At the r2SCAN level, Sn on the Al sublattice at the Σ5 (310)[001] symmetric tilt GB of θ-phase CuAl<sub>2</sub> (area per solute atom of 0.91 nm²) (remark: not checked against measurements) shows a segregation energy at the most stable site, relative to a substitutional site in bulk CuAl<sub>2</sub> (negative = favorable segregation) of -0.27 eV.